HSE06 gives an As vacancy near the interface of In0.5Ga0.5As strained in-plane to the InP(001) lattice (In0.5Ga0.5As side of interface 1, d = 3.7 Å, NN = 2 Ga + 2 In) (remark: one site in one model) a net spin polarization N↑ − N↓ in charge state +3 of 0.00 μ_B and a shortest In···In separation across the vacancy, charge state +3 of 5.01 angstrom.
HSE06 gives vacant N site near the boundary between Si3N4 and GaN(1-100) (a-Si3N4 side, 1.3 Å from interface 2, site with 3 Si nearest neighbors) (remark: one site in one model; the defect moves or rebonds away from this site) a net spin polarization N↑ − N↓ in charge state +2 of 1 μ_B, a shortest Si···Si separation across the vacancy, charge state +2 of 3.25 angstrom and a highest Hirshfeld atomic spin density, on Si, q = +2 of 0.53 μ_B.
HSE06 gives nitrogen substituting for oxygen together with added hydrogen near the amorphous Al2O3/amorphous InGaZnO4 interface (distance from interface 1 into the amorphous Al2O3: 2.7 Å) (remark: one site in one model; the passivant doesn't stay bonded at the defect; its depth differs with its charge) a net spin polarization N↑ − N↓ in charge state +5 of 1 μ_B and a highest Hirshfeld atomic spin density, on N, q = +5 of 0.49 μ_B.
HSE06 predicts that near-interface oxygen vacancy in a-La2O3/a-SiO2 (a-La2O3 side, 6.1 Å from interface 1, site with 4 La nearest neighbors) (remark: one site in one model) has a net spin polarization N↑ − N↓ in charge state 0 of 0.00 μ_B, a shortest La···La separation across the vacancy, charge state 0 of 4.17 angstrom and a highest Hirshfeld atomic spin density, on La, q = 0 of -0.10 μ_B.
HSE06 predicts that an O vacancy with added F near the interface of SiO2 on the polar faces of 4H-SiC (in a-SiO2 2.6 Å from interface 1, the Si-face 4H-SiC(0001)/a-SiO2 interface) (remark: one site in one model) has a net spin polarization N↑ − N↓ in charge state +1 of 0.00 μ_B, a d_min of the F atom (bond to Si, q = +1) of 1.745 angstrom and an IAO partial charge on F (charge state +1) of -0.45 e.
HSE06 predicts that Si-on-Al substitutional defect near the amorphous Al2O3/amorphous InGa3Zn2O8 heterointerface (a-InGa3Zn2O8 side, 0.3 Å from interface 1, site with 5 O nearest neighbors) (remark: one site in one model) has a net spin polarization N↑ − N↓ in charge state +1 of 0.00 μ_B, a d_min of the Si atom (bond to O, q = +1) of 1.628 angstrom and an IAO partial charge on Si (charge state +1) of 1.75 e.
HSE06 gives nitrogen on the silicon site near the SiO2/silicon(001) interface (d = 2.9 Å into Si from interface 2, 4 bonded Si neighbours) (remark: one site in one model) a net spin polarization N↑ − N↓ in charge state +1 of 0.00 μ_B, a d_min of the N atom (bond to Si, q = +1) of 1.832 angstrom and an IAO partial charge on N (charge state +1) of -0.96 e.